Computed values

| formula | system | functional | remark | result |
|---|---|---|---|---|
| H interstitial in amorphous In-Ga-Zn-O (In:Ga:Zn = 2:1:1) | charge -1, with H bonded to Zn at 1.69 Å, In at 1.91 Å, and 2.48 Å from the nearest O | r2SCAN | a learned potential made the glass; this method's wavenumbers just missed their lab check | highest harmonic wavenumber of H 1497 cm-1; Bader charge of H -0.46 e |
| attack by H<sub>2</sub>O<sub>2</sub>, with retention of its O–O bond, that ruptures the Al–O bond of an Al(OH)F(H<sub>2</sub>O)-OAl(OH)<sub>2</sub>(H<sub>2</sub>O) cluster representing Al<sub>2</sub>O<sub>3</sub> in aqueous medium | 3 further explicit waters, etchant at 1 mol/L, a path on which the metal first binds the new group | ωB97M-V/SMD//B3LYP-D4 | this method missed its lab check; the metal has fewer neighbors than in many solids, so may react far more easily than its film; the metal may hold too few waters; ωB97M-V's barriers on metals are below measured ones; forms with a further bridge, which can be much lower, were left out | Gibbs energy barrier at 25 °C (largest rise from the reactants or any minimum reached first) 45.8 kJ/mol; log10 of the Eyring rate per bond in s⁻¹ (25 °C, 1 mol/L of etchant) 4.8 |
| amorphous InGaZnO4 (cooled at 270 K/ps) | O atom (bonded to 1 In and 2 Zn; to 1 In, 1 Ga and 2 Zn without the defect; 2.54 Å from the defect) at an O vacancy (charge 0; the missing O was bonded to 2 In, 1 Ga and 1 Zn; nearest metals Ga at 1.5 Å, Zn at 2.2 Å, In at 2.3 Å, In at 2.8 Å and Ga at 3.3 Å) | r2SCAN | not checked against measurements; a learned potential made the glass; with the core hole its sign may differ | initial-state O 1s binding-energy shift (relative to its element's mean in the defect-free film) -0.02 eV; initial-state O 1s binding-energy shift (relative to the same atom without the defect) -0.59 eV |
| Zn at the Mo(001)/TiN(001) coincidence interface | one solute atom per 0.79 nm², matched at 8:9 surface cells, rotated by 45°, TiN strained by -0.7% and -0.7% | r2SCAN | this method missed its lab check; an idealized interface, with no sites tried inside the TiN | Rice-Wang change in the work of separation per solute atom (negative if embrittling) (solute on the Mo fracture surface) 0.09 eV; change in the work of separation per area (solute on the Mo fracture surface) 0.02 J/m² |